{"compound": "BaSrCdPBi", "space_group": "Cmc21", "system": "(110) surface, 13.3 Å film", "method": "PBEsol+D3", "remark": "doubtful: it includes the strain energy of another functional's geometry", "surface energy [J/m2]": 0.85}
{"compound": "tetragonal Au4Al", "space_group": "I4/m", "system": "(101) surface plane, film thickness 11.6 Å", "method": "r²SCAN", "surface energy [J/m2]": 1.09}